Calculations on Ru4Zn2SnGe (P4/mmm) with r2SCAN yield a magnitude of the Ru spin magnetic moment with spin-orbit coupling of 0.25 Bohr magnetons and a net μ_spin (SOC) of 1.01 μB per formula unit.
Calculations on PbVO2H2F3 (P-1) with r²SCAN+U+rVV10 yield a magnitude of the V spin magnetic moment with spin-orbit coupling of 1.51 Bohr magnetons.
With r²SCAN+rVV10, we obtain for PaScRb2Se4 (P2/m) a magnitude of the Sc spin magnetic moment with spin-orbit coupling of 0.22 Bohr magnetons and a magnitude of the Pa spin magnetic moment with spin-orbit coupling of 1.06 Bohr magnetons.
With r²SCAN+U, we obtain for In2NiBiO6 (R3) a magnitude of the Ni spin magnetic moment with spin-orbit coupling of 1.67 Bohr magnetons and a net μ_spin (SOC) of 1.20 μB per formula unit.